DFT-PBEsol gives a (110) film of SrCa2Al (about 8 Å thick (on the ordered crystal's own axes), with Y for the outermost Ca) a mean nearest-neighbour distance of 3.148 Å, a distance between the outermost atomic planes of 6.086 Å and a substituent–host nearest-neighbor distance in the film of 2.990 Å.
DFT-r2SCAN gives a (010)-oriented double perovskite Ca₂FeO₆Os surface [P2₁/c, no. 14] (11.0 Å thick film) a mean nearest-neighbour distance of 2.000 Å, a slab thickness between the outermost nuclei of 10.24 Å and a minimum interatomic distance of 1.783 Å.
DFT-PBEsol predicts that a (101̄0)-oriented hexagonal AgPbSm surface [P6₃mc, no. 186] (4.2 Å thick film) has a mean nearest-neighbour distance of 2.963 Å, a slab thickness between the outermost nuclei of 3.012 Å and a minimum interatomic distance of 2.795 Å.
DFT-HSE06 predicts that the (101) surface of Sr3Ga2O6 [I4/mmm] (7.6 Å film) has a mean nearest-neighbour distance of 2.060 Å, a slab thickness between the outermost nuclei of 7.186 Å and a minimum interatomic distance of 1.821 Å.